DFT results

| formula | case | theory | remark | ¹⁷O QCC (C_Q) [MHz] | η<sub>Q</sub> |
|---|---|---|---|---|---|
| am-InGaZnO<sub>4</sub> | O atom (bonded to 2 In and 1 Ga; 2.98 Å from the defect) at an O vacancy holding one H (charge -1; as H on metal; the missing O was bonded to 1 In, 1 Ga and 1 Zn; nearest metals In at 1.5 Å, Ga at 1.6 Å, Ga at 2.6 Å, Ga at 3.5 Å and Ga at 3.6 Å) | DFT (r2SCAN) | such values missed their lab check; a learned potential made the glass; the structure isn't a minimum in HSE06; metals trap two of the electrons, and in HSE06 such forms are almost never as stable as charge +1 | 5.67 | 0.43 |